formula & case & functional & remark & infrared intensity (per cell, field normal to the surface) [km/mol] \\
\hline
amorphous SiO₂ slab bearing 4.1 OH per square nanometer of surface & band of the rock of CH3 bonded to N (mixed with the antisymmetric N-C stretch of CH3 bonded to N; the 2nd highest in wavenumber of 4 such; 2 modes per cell) at the reacting site before the step O-H* + O-SiMe2(NMe2)* → (O)2SiMe2* + HNMe2 (earlier: SiMe2(NMe2)2 binds at O-H and loses NMe2 as HNMe2), 1.5 nm² per periodic cell & r²SCAN+rVV10 & not checked against measurements; one small patch, and a learned potential made the glass & 48 \\
amorphous InGaZnO₄ slab bearing 6.9 OH per square nanometer of surface & band of the bend of OH bonded to Ga and In (mixed with the bend of NH bonded to C and Si; the lower in wavenumber of 2 such; one mode per cell) at the reacting site before the step O-H* + O-SiH2(NHtBu)* → (O)2SiH2* + tBuNH2 (earlier: SiH2(NHtBu)2 binds at O-H and loses NHtBu as tBuNH2), 1.2 nm² per periodic cell & rev-vdW-DF2 & not checked against measurements; one small patch, and a learned potential made the glass & 31 \\
clean, 2×1-reconstructed (001) face of silicon & band of the Ge-Si stretch of SiH3 bonded to Ge (one mode per cell) at the reacting site after the step SiH4(g) → SiH3* + H* (at neighbouring atoms of two dimers in one row (bare Si and bare Ge)), 2.4 nm² per periodic cell & r²SCAN+rVV10 & not checked against measurements; the product may have lower forms & 0.0 \\
Ir(111) (clean) & band of the rock of CH3 bonded to C (mixed with the bend of CH bonded to two C and Ru; 2 modes per cell) at the reacting site after the step Ru(EtCp)2 → C14H17Ru* + H* (Ru(EtCp)2 dissociates at a C-H bond of an ethyl's CH3), 1.0 nm² per periodic cell & GGA-PBEsol & not checked against measurements; the product may have lower forms & 0.1 \\